First-principles data

## LaAu₂Zn₂ (I4/mmm)
PET-MAD-S 1.6 (machine-learned potential) results
remark: without LO-TO splitting
top zone-centre optical mode: 155 cm^-1